Calculated properties

harmonic transition-state theory on optB88-vdW//rev-vdW-DF2 gives the conversion of adsorbed dicarbonyl(cyclopentadienyl)ethylruthenium to Ru(C2H4)Cp(CO)2* + H* on Ru(0001) precovered by 5.0 C₂H₅ per nm² (surface cell area 1.59 nm²) (remark: the same calculation in rev-vdW-DF2 missed its lab check on clean surfaces' barriers; the layer rearranges into a higher form than its reference, and a lower one may exist; the search may have missed a lower arrangement of the layer; any barrier to entering the layer is left out; may be too fast, as any rise to the separated fragments isn't counted) a log₁₀ of the reaction probability per gas-surface collision at 300 °C, without blocking by the layer of -5.9.
harmonic transition-state theory on RPBE//rev-vdW-DF2 gives the reaction Ni(dmap)2* → Ni(CH3N(CH3)CH2C(CH3)O)(dmap)* + H* on Ni/Si-terminated NiSi(111) precovered with 5.2 Cl per nm² (1.54 nm² cell, dmap: 1-dimethylamino-2-propoxide) (remark: the layer rearranges into a higher form than its reference, and a lower one may exist; the search may have missed a lower arrangement of the layer; may be too fast, as any rise to the separated fragments isn't counted) a log₁₀ of the reaction probability per gas-surface collision at 300 °C, without blocking by the layer of -20.7.
harmonic transition-state theory on optB88-vdW//rev-vdW-DF2 predicts that the surface reaction IrF₆_ads → IrF₅_ads + F_ads on Ir(111) with 21.3 × 10¹⁴ cm⁻² of preadsorbed B (surface cell area 1.03 nm²) (remark: the same calculation in rev-vdW-DF2 missed its lab check on clean surfaces' barriers; the surface itself rearranges; the search may have missed a lower arrangement of the layer; may be too fast, as any rise to the separated fragments isn't counted) has a log10 of the reactive sticking coefficient at 300 °C of 0.0.
harmonic transition-state theory on RPBE//rev-vdW-DF2 predicts that the reaction Rh(CH2CHCH2)(CO)2* → Rh(CH2CCH2)(CO)2* + H* on Si-terminated MnP-type RhSi(011) (axes b < a < c) precovered with 12.6 H per nm² (1.58 nm² cell) (remark: the layer rearranges into a higher form than its reference, and a lower one may exist; the barrier may be too low, as DFT didn't follow the whole path; may be too fast, as any rise to the separated fragments isn't counted) has a log₁₀ of the reaction probability per gas-surface collision at 300 °C, without blocking by the layer of -26.1.
harmonic transition-state theory on RPBE//rev-vdW-DF2 predicts that the surface reaction MoCl₄_ads → MoCl₃_ads + Cl_ads on Mo(321) with 5.4 × 10¹⁴ cm⁻² of preadsorbed Al (surface cell area 1.11 nm²) (remark: may be too fast, as any rise to the separated fragments isn't counted) has a log10 of the reactive sticking coefficient at 300 °C of 0.0.
harmonic transition-state theory on rev-vdW-DF2 gives dissociation of adsorbed SiH₃CH₃ into adsorbed CH₃ and SiH₃ on the Si-terminated (111) surface of C54 TiSi₂ carrying 10.3 Cl atoms per nm² (surface cell area 1.36 nm²) (remark: this method missed its lab check on clean surfaces' barriers; the layer has a lower arrangement that the search missed; the barrier may be too high, as the path starts above the reactants' lowest state; the surface itself rearranges; counts from the reactant's rearranged layer; the top may be too high, as its layer is in a higher form than the reactant's; may include a further rebuilding of the surface) a log₁₀ of the reaction probability per gas-surface collision at 300 °C, without blocking by the layer of -26.2.
harmonic transition-state theory on rev-vdW-DF2 predicts that the reaction (CH3)2NNH2* → N(CH3)2* + NH2* on Rh(111) precovered with 1.3 hfac per nm² (1.57 nm² cell, hfac: hexafluoroacetylacetonate) (remark: this method missed its lab check on clean surfaces' barriers; any barrier to entering the layer is left out; may be too fast, as any rise to the separated fragments isn't counted) has a log₁₀ of the reaction probability per gas-surface collision at 300 °C, without blocking by the layer of 0.0.
harmonic transition-state theory on rev-vdW-DF2 gives MoI₄* → MoI₃* + I* on Mo₃Si(110), Si-terminated, 3.7 N(CH₃)₂ nm⁻² precoverage (surface cell area 1.35 nm²) (remark: this method missed its lab check on clean surfaces' barriers; the barrier may be too high, as the path starts above the reactants' lowest state; the layer rearranges into a higher form than its reference, and a lower one may exist; the search may have missed a lower arrangement of the layer; any barrier to entering the layer is left out; may be too fast, as any rise to the separated fragments isn't counted) a log₁₀ of the reaction probability per gas-surface collision at 300 °C, without blocking by the layer of -1.7.
harmonic transition-state theory on RPBE//rev-vdW-DF2 predicts that the reaction Mo(C6H6)2* → Mo(cyclo[CCHCHCHCHCH])(C6H6)* + H* on Si-terminated tetragonal MoSi2(112) precovered with 4.8 H per nm² (1.65 nm² cell) (remark: the surface itself rearranges; any barrier to entering the layer is left out; may be too fast, as any rise to the separated fragments isn't counted) has a log₁₀ of the reaction probability per gas-surface collision at 300 °C, without blocking by the layer of -19.8.
harmonic transition-state theory on r2SCAN+rVV10//rev-vdW-DF2 gives the reaction Al(CH3)2Cl* → Al(CH3)Cl* + CH3* on Al-terminated RuAl(100) precovered with 2.5 acac per nm² (1.61 nm² cell, acac: acetylacetonate) (remark: the same calculation in rev-vdW-DF2 missed its lab check on clean surfaces' barriers; the saddle has no imaginary mode on a rigid slab; any barrier to entering the layer is left out; may be too fast, as any rise to the separated fragments isn't counted) a log₁₀ of the reaction probability per gas-surface collision at 300 °C, without blocking by the layer of 0.0.
harmonic transition-state theory on rev-vdW-DF2 predicts that the reaction Al(C2H5)3* → Al(C2H5)2* + C2H5* on Al-terminated γ-TiAl(110) precovered with 17.5 F per nm² (surface cell area 1.37 nm²) (remark: this method missed its lab check on clean surfaces' barriers; the layer has a lower arrangement that the search missed; the barrier may be too high, as the path starts above the reactants' lowest state; the surface itself rearranges; the search may have missed a lower arrangement of the layer; may include a further rebuilding of the surface; any barrier to entering the layer is left out; may be too fast, as any rise to the separated fragments isn't counted) has a log₁₀ of the reaction probability per gas-surface collision at 300 °C, without blocking by the layer of -4.4.
harmonic transition-state theory on RPBE//rev-vdW-DF2 gives the reaction Al(N(CH3)2)3* → Al(N(CH3)2)2* + N(CH3)2* on Al/Sc-terminated Al3Sc(111) precovered with 2.5 (Cp) per nm² (surface cell area 2.03 nm²) (remark: the surface itself rearranges; may be too fast, as any rise to the separated fragments isn't counted) a log₁₀ of the reaction probability per gas-surface collision at 300 °C, without blocking by the layer of -26.7.